{"formula": "TaNb₅", "sg": "No. 65", "xc": "PBEsol+SOC", "DOS near E_F (about ±0.2 eV) [states/eV per atom]": 1.492}
{"formula": "Ir3Pd", "sg": "R-3m", "xc": "PBEsol", "DOS near E_F (about ±0.2 eV) [states/eV per atom]": 1.107, "mean carrier speed at the Fermi energy [10⁵ m/s]": 4.782}